Formula & Space group & Case & Functional & Remark & Result \\
\hline
SiO$_{2}$ (amorphous, surface OH: 4.1 nm⁻²) & - & band of the umbrella of CH3 bonded to N (2 modes per cell) at the reacting site after the step O-H* + O-Hf(NEtMe)3* → (O)2Hf(NEtMe)2* + HNEtMe (earlier: Hf(NEtMe)4 binds at O-H and loses NEtMe as HNEtMe), 1.5 nm² cell & DFT-PBEsol & such values missed their lab check in r2SCAN+rVV10; one small patch, and a learned potential made the glass; the product may have lower forms & intensity-weighted mean harmonic frequency 1382 cm-1 \\
($\bar{1}$11) facet of monoclinic ZrO$_{2}$ hydroxylated to 4.5 bridging OH sites per nm² & - & band of the bend of OH bonded to two Zr (the 4th highest in wavenumber of 4 such; one mode per cell) at the reacting site after the step O-H* + MoO2Cl2 → O-MoO2Cl* + HCl, 1.3 nm² cell & r²SCAN+rVV10 & such values missed their lab check in r2SCAN+rVV10; the product may have lower forms & harmonic vibrational frequency 585 cm-1; harmonic frequency of the deuterated isotopologue (D replacing H) 442 cm-1 \\
Si(111) covered with hydrogen except at the reacting site & - & band of the rock of SiH3 bonded to Si (2 modes per cell) at the reacting site after the step SiH4(g) → SiH3* + H* (at two neighbouring top atoms (bare Si and bare Si)), 1.2 nm² cell & DFT-PBEsol & the product may have lower forms & intensity-weighted mean harmonic frequency 488 cm-1 \\
monoclinic hafnium oxide & P2$_{1}$/c, No. 14 & Zr$_\text{Hf}$–N$_\text{i}$ pair, charge +3, C1 symmetry, local vibrational mode: the highest of 2 & PBEsol at r²SCAN's lattice & its lab check passed, but had no case like this; the structure may be metastable in r2SCAN & harmonic wavenumber for a supercell of 96 lattice sites with single-k-point sampling 1009 cm-1 \\
wurtzite GaN & P63mc & Li on Ga's site, charge 0, Cs but nearly C3v symmetry, local vibrational mode: the 4th highest of 5, in a phonon gap & DFT (r2SCAN) & its lab check passed, but had no case like this & harmonic frequency 384 cm-1; ω$_{harm}$ (⁶Li substituted for ⁷Li at the defect Li) 394 cm-1 \\
bare Ru(0001) & - & band of the umbrella of CH3 bonded to C (one mode per cell) at the reacting site after the step EtSH → SEt* + H* (EtSH dissociates at a bond to H), 1.0 nm² cell & rev-vdW-DF2 & such values missed their lab check in r2SCAN+rVV10; the product may have lower forms & harmonic vibrational frequency 1355 cm-1 \\
β-phase Si$_{3}$N$_{4}$ (0001) surface with areal densities of 6.0 NH$_{2}$/nm² and 6.0 NH/nm² & - & gain peak (mostly the N-H stretch of hydrogen-bonded NH2 bonded to two Si; the higher in wavenumber of 2 such) in the infrared difference spectrum (after less before, reacting groups only, field normal to the surface, 20 cm-1 line width) of the step N-MoF5* + N2H4 → N-MoF4(NHNH2)* + HF (earlier: MoF6 binds at N-H and loses F as HF; one surface proton had also moved), 1.5 nm² cell & r²SCAN+rVV10 & such values missed their lab check in r2SCAN+rVV10; the product may have lower forms & harmonic vibrational frequency 3129 cm-1 \\
gaseous SbFCl2⁺ & - & doublet, cation of: dichlorofluoroantimony & ωB97X-D3(BJ) & - & harmonic normal-mode frequency no. 1 of 6 counted from the lowest 109 cm-1; harmonic normal-mode frequency no. 2 of 6 counted from the lowest 161 cm-1; harmonic normal-mode frequency no. 3 of 6 counted from the lowest 162 cm-1; harmonic normal-mode frequency no. 4 of 6 counted from the lowest 412 cm-1; harmonic normal-mode frequency no. 5 of 6 counted from the lowest 436 cm-1; harmonic normal-mode frequency no. 6 of 6 counted from the lowest 710 cm-1 \\
otherwise H-covered 4H-SiC(000-1) with bilayer steps & - & band of the bend of CH bonded to three Si (2 modes per cell) at the reacting site after the step SiH4(g) → SiH3* + H* (at an atom of a step's edge and the lower terrace's nearest (bare Si and bare C); with very narrow terraces), 2.6 nm² cell & rev-vdW-DF2 & the product may have lower forms & intensity-weighted mean harmonic frequency 939 cm-1 \\
alpha-alumina & R$\bar{3}$c, No. 167 & Ga$_\text{Al}$–O$_\text{i}$ pair, charge 0, C1 symmetry, local vibrational mode: the only one, mainly a stretch of O-O & DFT (r2SCAN) & its lab check passed, but had no case like this & harmonic frequency 1027 cm-1; harmonic LVM frequency with the defect's ¹⁶O replaced by ¹⁸O 998 cm-1; harmonic wavenumber after ¹⁶O → ¹⁸O isotope substitution at an O site 1.46 Å from the defect O atom 1000 cm-1 \\
beta-gallium oxide & C2/m, No. 12 & C$_\text{O}$–C$_\text{O}$ pair, charge -1, at a 3-fold site of O, Ci but nearly C2h symmetry, local vibrational mode: the only one, mainly a stretch of C-C & DFT (r2SCAN) & its lab check passed, but had no case like this & harmonic frequency 1119 cm-1; harmonic wavenumber for ¹²C → ¹³C isotopic substitution at both C sites of the defect 1075 cm-1 \\
Ge(110) covered with hydrogen except at the reacting site & - & band of the bend of GeH bonded to three Ge (2 modes per cell) at the reacting site before the step PH3(g) → PH2* + H* (at two bonded surface atoms (bare Ge and bare Ge)), 1.4 nm² cell & rev-vdW-DF2 & - & intensity-weighted mean harmonic frequency 546 cm-1 \\
gaseous [LiI]2 & - & name: lithium iodide dimer & ωB97X-D3(BJ) & - & harmonic normal-mode frequency no. 1 of 6 counted from the lowest 100 cm-1; harmonic normal-mode frequency no. 2 of 6 counted from the lowest 130 cm-1; harmonic normal-mode frequency no. 3 of 6 counted from the lowest 312 cm-1; harmonic normal-mode frequency no. 4 of 6 counted from the lowest 400 cm-1; harmonic normal-mode frequency no. 5 of 6 counted from the lowest 435 cm-1; harmonic normal-mode frequency no. 6 of 6 counted from the lowest 486 cm-1 \\